DFT results

NbMoC2 (P-62m) was studied in WC, where its V/N equals 10.8 A^3/atom.
Within hybrid DFT (HSE06), YNi2In (P6_3/mmc) is found to have an electronic DOS in a window of about ±0.4 eV centered on the Fermi energy of 0.485 states/eV per atom.